ZrPdAgTl [F-43m, No. 216] / r²SCAN / density of states N(E) averaged over approximately E<sub>F</sub> ± 0.2 eV 0.366 states/eV per atom / ⟨v<sub>F</sub>⟩ 5.441 10⁵ m/s
ordered Hf<sub>0.5</sub>Zr<sub>1.5</sub>MoSi<sub>2</sub> [Amm2, No. 38], +1% (001) biaxial strain / rMS-RPBEl / density of states N(E) averaged over approximately E<sub>F</sub> ± 0.2 eV 0.359 states/eV per atom
MnB4 [Immm] / r²SCAN / density of states N(E) averaged over approximately E<sub>F</sub> ± 0.2 eV 0.098 states/eV per atom / spin polarization near the Fermi level -20.87 % / largest local magnetic moment (spin contribution) 0.690 μ_B
VIr<sub>4</sub>Pd<sub>3</sub> [I4/mmm, No. 139] / WC+SOC / density of states N(E) averaged over approximately E<sub>F</sub> ± 0.2 eV 0.934 states/eV per atom
Nb<sub>6</sub>WFe [Amm2, No. 38] / HSE / density of states N(E) averaged over approximately E<sub>F</sub> ± 0.2 eV 0.626 states/eV per atom
Y<sub>2</sub>Ni<sub>2</sub>CGe<sub>2</sub> [C2/m, No. 12], under 16 GPa pressure / GGA-PBEsol / density of states N(E) averaged over approximately E<sub>F</sub> ± 0.2 eV 0.712 states/eV per atom
ZnAl<sub>5</sub> [Cmmm, No. 65] / PBEsol+D3(BJ) / density of states N(E) averaged over approximately E<sub>F</sub> ± 0.2 eV 0.342 states/eV per atom
SrNi2Sb2 [I4/mmm] / HSE / density of states N(E) averaged over approximately E<sub>F</sub> ± 0.2 eV 0.327 states/eV per atom
U<sub>2</sub>Ta [P6/mmm, No. 191] / GGA-PBEsol / density of states N(E) averaged over approximately E<sub>F</sub> ± 0.2 eV 1.490 states/eV per atom / ⟨v<sub>F</sub>⟩ 2.119 10⁵ m/s
UPtGe [P-62m, No. 189] / GGA-PBEsol / density of states N(E) averaged over approximately E<sub>F</sub> ± 0.2 eV 1.938 states/eV per atom / spin polarization near the Fermi level 67.16 % / largest local magnetic moment (spin contribution) 1.957 μ_B
CoGaGe [P4/nmm], +1.2% biaxial strain in the (001) plane / rMS-RPBEl / density of states N(E) averaged over approximately E<sub>F</sub> ± 0.2 eV 0.323 states/eV per atom / spin polarization near the Fermi level 17.81 % / largest local magnetic moment (spin contribution) 0.645 μ_B
CdO [Fm-3m, No. 225] / WC+SOC / density of states N(E) averaged over approximately E<sub>F</sub> ± 0.2 eV 0.242 states/eV per atom / ⟨v<sub>F</sub>⟩ 2.258 10⁵ m/s
NaFeHfTe<sub>4</sub> [Cm, No. 8] / HSE / density of states N(E) averaged over approximately E<sub>F</sub> ± 0.2 eV 0.169 states/eV per atom / spin polarization near the Fermi level 67.17 % / largest local magnetic moment (spin contribution) 2.125 μ_B
ordered Mg<sub>0.25</sub>Hg<sub>0.75</sub>S<sub>0.25</sub>Te<sub>0.75</sub> [Pmm2, No. 25] / GGA-PBEsol / density of states N(E) averaged over approximately E<sub>F</sub> ± 0.2 eV 0.023 states/eV per atom / Poisson's ratio (Hill) 0.353 / polycrystalline longitudinal sound velocity 2.997 km s⁻¹ / S-wave velocity of the polycrystalline material 1.430 km s⁻¹ / Debye temperature Θ<sub>D</sub> from the average sound velocity 151.8 K
La<sub>3</sub>RuSi [Pm-3m, No. 221] / vdW-DF-cx / density of states N(E) averaged over approximately E<sub>F</sub> ± 0.2 eV 0.561 states/eV per atom
Ca3Ag2Ga [P4/mmm], +2% biaxial strain in the (100) plane, other dimensions held / r²SCAN / density of states N(E) averaged over approximately E<sub>F</sub> ± 0.2 eV 0.572 states/eV per atom / E(ε) − E(0) 5.965 meV per atom / mean in-plane stress (negative in compression) 1.850 GPa